## CuRb2HCl6 in I4/mmm
r²SCAN+rVV10 results
theoretical density: 3.09 g/cm^3
E_compound − E_competing phases: 3 meV atom⁻¹
energy of cohesion: 2.95 eV per atom

## Sn2NiSr in Cmcm
r2SCAN meta-GGA results
theoretical density: 6.54 g/cm^3
E_compound − E_competing phases: -13 meV atom⁻¹
energy of cohesion: 3.76 eV per atom
DOS at E_F: 0.48 per eV per atom

## K3Lu2Zn5Ge5 in P-6m2
r2SCAN meta-GGA results
theoretical density: 5.34 g/cm^3
E_compound − E_competing phases: 32 meV atom⁻¹
energy of cohesion: 2.90 eV per atom
DOS at E_F: 0.18 per eV per atom

## Bi2SiTe4 in R-3m
r²SCAN+rVV10 results
theoretical density: 7.13 g/cm^3
E_compound − E_competing phases: 130 meV atom⁻¹
energy of cohesion: 2.95 eV per atom

## TiH4As2O9 in I4
r2SCAN meta-GGA results
theoretical density: 3.41 g/cm^3
energy of cohesion: 4.38 eV per atom
experimental value: TiH4As2O9 (α, P21/c): density 3.34 g/cm³

## CaRaH3 in Pm-3m
r2SCAN meta-GGA results
theoretical density: 4.84 g/cm^3
E_compound − E_competing phases: 95 meV atom⁻¹
energy of cohesion: 2.58 eV per atom
DOS at E_F: 0.24 per eV per atom

## NbBaO3F in Cmc2_1
r2SCAN meta-GGA results
theoretical density: 5.42 g/cm^3
E_compound − E_competing phases: 17 meV atom⁻¹
energy of cohesion: 6.35 eV per atom

## Au2CaGe2 in P4/nmm
DFT-LDA results
theoretical density: 9.80 g/cm^3
DOS at E_F: 0.34 per eV per atom
experimental value: Au2CaGe2 (ThCr2Si2 type, I4/mmm): density 9.58 g/cm³ (X-ray density, X-ray diffraction)